DFT results

We ran r2SCAN on Pb2WO5 (C2/m) and found that its atomic volume is 17.6 A^3/atom.